DFT results

compound  space group  method  G-modulus [GPa]  Young's modulus of elasticity [GPa]
IrYGe$_2$  Immm  r2SCAN  61  158
IrCaF$_6$  R$\bar{3}$  r2SCAN+rVV10  12  32